DFT results

Task: estimate the r2SCAN+rVV10 result for the fcc Al(100)/cubic ScPtSb(100) interface (remark: this method failed a lab check: work of separation).
Answer: interface separation energy 2.19 J/m^2

Task: estimate the r2SCAN+rVV10 result for the tetragonal MoSi<sub>2</sub>(110)/rhombohedral Bi<sub>2</sub>Te<sub>2</sub>Se(0001) interface (remark: this method failed a lab check: work of separation).
Answer: interface separation energy 1.25 J/m^2

Task: estimate the r2SCAN+rVV10 result for the tetragonal Mn<sub>2</sub>Au(001)/CsCl-type TbZn(100) interface.
Answer: interface separation energy 3.26 J/m^2, shortest distance across the interface 2.83 Å and CPD 1.54 eV

Q: What does r2SCAN+rVV10 give for the hexagonal Hf(0001)/orthorhombic NiSi(001) interface, fit 4?
A: The interface separation energy is 4.61 J/m^2, the shortest distance across the interface is 2.58 Å and the CPD is 0.0921 eV.

Task: estimate the r2SCAN+rVV10 result for P21/c NdSe2(100) on P63/mmc MoTe2(0001).
Answer: interface separation energy 0.302 J/m^2, shortest distance across the interface 3.73 Å and potential step due to the interface dipole 0.103 eV

Q: What does r2SCAN+rVV10 give for the cubic ZnSe(110)/cubic LiBr(110) interface, fit 3?
A: The interface separation energy is 0.668 J/m^2, the shortest distance across the interface is 2.57 Å and the potential step due to the interface dipole is 0.633 eV.

Task: estimate the r2SCAN+rVV10 result for the cubic NaCl(100)/rhombohedral Bi<sub>2</sub>Te<sub>3</sub>(0001) interface.
Answer: interface separation energy 0.218 J/m^2, shortest distance across the interface 3.40 Å and potential step due to the interface dipole 0.0220 eV

Task: estimate the r2SCAN+rVV10 result for the monoclinic Bi<sub>2</sub>O<sub>3</sub>(10-1)/rhombohedral Cs<sub>2</sub>O(0001) interface.
Answer: interface separation energy 0.234 J/m^2, shortest distance across the interface 3.19 Å and potential step due to the interface dipole 0.983 eV

Task: estimate the r2SCAN+rVV10 result for the tetragonal Zr<sub>3</sub>GeO<sub>8</sub>(101)/orthorhombic BaSiN<sub>2</sub>(010) interface.
Answer: interface separation energy 0.881 J/m^2, shortest distance across the interface 2.30 Å and potential step due to the interface dipole 1.98 eV

Task: estimate the r2SCAN+rVV10 result for the orthorhombic InS(010)/cubic ZnSe(110) interface.
Answer: interface separation energy 0.781 J/m^2, shortest distance across the interface 2.26 Å and potential step due to the interface dipole 0.996 eV

Task: estimate the r2SCAN+rVV10 result for the cubic NaCl(100)/GaSe(0001) [P6<sub>3</sub>/mmc] interface.
Answer: interface separation energy 0.186 J/m^2, shortest distance across the interface 3.49 Å and potential step due to the interface dipole -0.0519 eV

Task: estimate the r2SCAN+rVV10 result for the X<sub>1</sub>-La<sub>2</sub>SiO<sub>5</sub>(100)/tetragonal AgTcO<sub>4</sub>(112) interface.
Answer: interface separation energy 0.940 J/m^2, shortest distance across the interface 2.32 Å and potential step due to the interface dipole -2.26 eV

Task: estimate the r2SCAN+rVV10 result for Ni(111)/LaAlO<sub>3</sub>(10−10) (remark: this method failed a lab check: a work of adhesion's change between two substrates).
Answer: work of interfacial separation per unit area 1.29 J/m^2, work of adhesion (limited to the metal's work of cohesion) 1.29 J/m^2 and contact angle 118 °

Task: estimate the r2SCAN+rVV10 result for the cubic CaS(100)/monoclinic Gd<sub>3</sub>BiO<sub>3</sub>(100) interface.
Answer: interface separation energy 0.795 J/m^2, shortest distance across the interface 2.36 Å and potential step due to the interface dipole -0.455 eV

Q: What does r2SCAN+rVV10 give for the hexagonal MoTe<sub>2</sub>(0001)/cubic CdTe(111)A interface, fit 2?
A: The interface separation energy is 0.301 J/m^2, the shortest distance across the interface is 3.45 Å and the potential step due to the interface dipole is -0.273 eV.

Task: estimate the r2SCAN+rVV10 result for P6/mmm LaGa2(0001) on Pm-3m LaZn(110).
Answer: interface separation energy 2.49 J/m^2, shortest distance across the interface 2.63 Å and CPD 1.19 eV

Q: What does r2SCAN+rVV10 give for the tetragonal ZrO<sub>2</sub>(100)/tetragonal BiOF(001) interface, fit 2?
A: The interface separation energy is 0.773 J/m^2, the shortest distance across the interface is 2.26 Å and the potential step due to the interface dipole is 0.814 eV.

Task: estimate the r2SCAN+rVV10 result for P21/c La2SiO5(010) on R3m MoS2(0001).
Answer: interface separation energy 0.352 J/m^2, shortest distance across the interface 2.60 Å and potential step due to the interface dipole -0.213 eV

Q: What does r2SCAN+rVV10 give for Pm-3n W(111) on Fm-3m ZrO2(111) (remark: this method failed a lab check: work of separation)?
A: The interface separation energy is 2.79 J/m^2.

Task: estimate the r2SCAN+rVV10 result for the L12 ThRh<sub>3</sub>(100)/trigonal Ag<sub>2</sub>F(10-10) interface.
Answer: interface separation energy 2.50 J/m^2, shortest distance across the interface 2.26 Å and CPD -1.38 eV

Q: What does r2SCAN+rVV10 give for Fd-3m La2Zr2O7(110) on F-43m ScNiSb(110)?
A: The interface separation energy is 0.940 J/m^2, the shortest distance across the interface is 2.00 Å and the potential step due to the interface dipole is -1.29 eV.

Task: estimate the r2SCAN+rVV10 result for the hexagonal Cr<sub>2</sub>AlC(0001)/fcc Al(111) interface.
Answer: interface separation energy 5.07 J/m^2, shortest distance across the interface 2.61 Å and CPD 0.634 eV

Q: What does r2SCAN+rVV10 give for the tetragonal Ni<sub>3</sub>P(110)/bcc W(110) interface?
A: The interface separation energy is 4.26 J/m^2, the shortest distance across the interface is 2.37 Å and the CPD is -0.103 eV.

Task: estimate the r2SCAN+rVV10 result for the cubic RbCl(100)/monoclinic TaON(11-1) interface.
Answer: interface separation energy 0.397 J/m^2, shortest distance across the interface 2.72 Å and potential step due to the interface dipole -1.50 eV

Task: estimate the r2SCAN+rVV10 result for the NiAs-type RhTe(10-10)/orthorhombic Ca<sub>3</sub>SiO(100) interface (remark: this method failed a lab check: work of separation).
Answer: interface separation energy 1.42 J/m^2

Q: What does r2SCAN+rVV10 give for the bcc Mo(110)/tetragonal MoSi<sub>2</sub>(110) interface, fit 4?
A: The interface separation energy is 4.89 J/m^2, the shortest distance across the interface is 2.57 Å and the CPD is 0.458 eV.

Q: What does r2SCAN+rVV10 give for the delafossite PtCoO<sub>2</sub>(0001)/monoclinic Hf<sub>2</sub>Te(100) interface?
A: The interface separation energy is 4.75 J/m^2, the shortest distance across the interface is 2.49 Å and the CPD is 1.18 eV.

Task: estimate the r2SCAN+rVV10 result for the β-Mo<sub>2</sub>N(101)/HfO<sub>2</sub>(011) [Pbca] interface (remark: this method failed a lab check: work of separation).
Answer: interface separation energy 2.47 J/m^2

Task: estimate the r2SCAN+rVV10 result for the rhombohedral SrSn<sub>2</sub>As<sub>2</sub>(0001)/cubic TiN(100) interface.
Answer: interface separation energy 0.565 J/m^2, shortest distance across the interface 3.03 Å and CPD 0.975 eV

Q: What does r2SCAN+rVV10 give for the orthorhombic Ca<sub>2</sub>SiO<sub>4</sub>(110)/hexagonal BaAgSb(10-12) interface?
A: The interface separation energy is 0.954 J/m^2, the shortest distance across the interface is 2.48 Å and the potential step due to the interface dipole is -2.88 eV.

Task: estimate the r2SCAN+rVV10 result for the tetragonal InPS<sub>4</sub>(100)/monoclinic Al<sub>2</sub>O<sub>3</sub>(100) interface.
Answer: interface separation energy 0.208 J/m^2, shortest distance across the interface 2.93 Å and potential step due to the interface dipole -0.340 eV

Task: estimate the r2SCAN+rVV10 result for the rhombohedral Bi(0001)/cubic BaF<sub>2</sub>(111) interface (remark: this method failed a lab check: work of separation).
Answer: interface separation energy 0.318 J/m^2